Relaxed structures from a DFT study of Hf on Zn's site in MgZnSe2 (P-4m2)

They can include metastable forms and reference structures, such as a clean host or a free molecule. Learned potentials proposed many of the starting structures, and made any amorphous part.

A periodic cell (HfMg12Se24Zn11, net moment 2 μB), relaxed in DD-RSH-CAM with forces of up to 0.19 eV/Å left:
48
Lattice="-4.0806 -8.1612 -5.8158 4.0806 -8.1612 5.8158 -8.1612 4.0806 5.8158" pbc="T T T"
Mg -4.052 -8.183 -5.756
Zn -6.091 -6.127 -2.918
Hf -1.835 -6.131 -2.575
Se -1.997 -12.26 -1.456
Se -2.163 -8.441 -1.492
Se -6.107 -8.178 -1.526
Se -6.11 -4.075 -1.523
Se -2.164 -3.818 -1.502
Mg -4.061 -12.246 0.018
Mg -8.151 -4.096 -0.029
Mg 0.036 -12.22 0.058
Mg -4.157 -8.206 0.075
Mg -4.151 -4.051 0.072
Se -0.034 -10.06 1.386
Se 0.003 -2.183 1.382
Se -8.12 -6.129 1.492
Se -4.046 -6.128 1.51
Se -8.068 -2.056 1.493
Se -4.023 -2.017 1.54
Se 0.103 -14.282 1.581
Se -4.084 -10.233 1.561
Se 0.036 -6.122 1.629
Zn -10.228 -6.31 2.768
Zn -6.129 -10.213 2.94
Zn -1.99 -10.179 2.89
Zn -6.095 -6.13 2.929
Zn -1.946 -2.069 2.883
Zn -6.05 -2.038 2.935
Zn -2.021 -6.121 2.962
Se -6.129 -12.246 4.336
Se -6.115 -8.168 4.331
Se -2.028 -8.173 4.341
Se -6.089 -4.089 4.309
Se -2.021 -4.07 4.337
Se -6.105 0.002 4.314
Se 2.077 -8.132 4.357
Mg -8.22 -3.837 5.673
Mg -8.228 -0.243 5.679
Mg -4.076 -8.157 5.819
Mg 0.019 -8.154 5.835
Mg -4.065 -4.076 5.83
Mg -4.063 -0.009 5.8
Se -4.075 -6.119 7.329
Se 0.009 -6.119 7.344
Se -4.066 -2.033 7.33
Zn -6.189 -5.931 8.599
Zn -2.036 -6.12 8.744
Zn -6.066 -2.034 8.786

A periodic cell (HfMg12Se24Zn11, charge -2), relaxed in DD-RSH-CAM with forces of up to 0.11 eV/Å left:
48
Lattice="-4.0806 -8.1612 -5.8158 4.0806 -8.1612 5.8158 -8.1612 4.0806 5.8158" pbc="T T T"
Zn -1.985 -10.138 -2.779
Zn -6.244 -6.168 -2.812
Se -2.047 -7.918 -1.661
Se -6.086 -4.06 -1.512
Se -1.874 -12.214 -1.428
Se -6.121 -8.186 -1.395
Se -1.993 -3.957 -1.317
Mg -8.154 -4.027 -0.052
Mg -3.958 -12.257 0.002
Mg -3.98 -8.114 -0.01
Mg -0.065 -8.039 -0.048
Mg -8.178 -8.134 0.082
Mg 0.006 -4.062 0.142
Mg -4.054 -4.003 0.052
Se -0.31 -14.391 1.416
Se -0.198 -10.075 1.383
Se -4.08 -10.196 1.463
Se -4.025 -6.068 1.493
Se -8.199 -6.028 1.47
Se -7.84 -2.078 1.497
Se 0.021 -6.108 1.598
Se -3.992 -1.962 1.563
Se 0.086 -1.982 1.565
Hf -10.235 -1.665 2.474
Zn -6.155 -10.203 2.8
Zn -6.115 -6.032 2.786
Zn -2.068 -10.109 2.941
Zn -1.949 -2.025 2.932
Zn -2.032 -6.165 2.979
Zn -5.949 -2.029 3.043
Zn 2.039 -6.154 3.08
Se -6.137 -8.102 4.036
Se 1.929 -8.282 4.205
Se -6.159 -12.169 4.331
Se -1.959 -4.066 4.328
Se -2.21 -8.151 4.433
Se -6.091 -4.1 4.356
Se -6.128 0.045 4.386
Mg 3.914 -8.242 5.69
Mg -0.018 -8.125 5.765
Mg -4.023 -4.07 5.816
Mg -7.834 -8.206 5.936
Mg -4.462 -8.216 5.952
Se -3.997 -6.059 7.29
Se -4.158 -2.045 7.315
Se -0.059 -6.116 7.359
Zn -6.207 -7.095 7.93
Zn -2.083 -6.081 8.767

A periodic cell (HfMg12Se24Zn11, charge -2, net moment 2 μB), relaxed in DD-RSH-CAM:
48
Lattice="-4.0806 -8.1612 -5.8158 4.0806 -8.1612 5.8158 -8.1612 4.0806 5.8158" pbc="T T T"
Zn -6.223 -6.161 -2.862
Zn -1.982 -10.151 -2.798
Se -2.04 -7.966 -1.623
Se -6.074 -4.064 -1.555
Se -1.882 -12.199 -1.439
Se -6.117 -8.165 -1.416
Se -1.991 -3.952 -1.298
Mg -8.126 -4.068 -0.07
Mg -3.959 -12.252 0.001
Mg -3.995 -8.124 -0.008
Mg -0.043 -8.039 -0.048
Mg -4.081 -4.001 0.043
Mg -8.172 -8.142 0.067
Mg 0.042 -4.062 0.123
Se -0.316 -14.437 1.365
Se -0.197 -10.043 1.406
Se -4.101 -10.194 1.473
Se -8.172 -6.059 1.485
Se -4.043 -6.074 1.497
Se -7.855 -2.126 1.457
Se 0.014 -6.099 1.584
Se -3.982 -1.961 1.552
Se 0.088 -1.993 1.56
Hf -10.248 -1.653 2.522
Zn -6.162 -10.2 2.824
Zn -6.109 -6.06 2.837
Zn -2.078 -10.088 2.938
Zn -1.946 -2.016 2.933
Zn -2.037 -6.166 2.979
Zn -5.968 -2.013 2.996
Zn 2.031 -6.144 3.074
Se -6.141 -8.128 4.118
Se 1.91 -8.282 4.174
Se -6.154 -12.173 4.347
Se -6.085 -4.076 4.34
Se -1.956 -4.061 4.321
Se -2.215 -8.136 4.435
Se -6.117 0.048 4.363
Mg 3.891 -8.267 5.669
Mg -0.019 -8.123 5.754
Mg -4.015 -4.049 5.807
Mg -7.872 -8.193 6.008
Mg -4.436 -8.189 6.028
Se -0.06 -6.115 7.347
Se -3.997 -6.006 7.31
Se -4.156 -2.033 7.322
Zn -6.199 -7.11 7.942
Zn -2.073 -6.062 8.758
